[r2SCAN+rVV10] Zr3GeO8(001) (I-42m) on a HfO2(001) (P4_2/nmc) substrate: interface separation energy = 3.36 J/m2, d_min (film–substrate) = 2.13 Å, interface dipole potential = -0.430 eV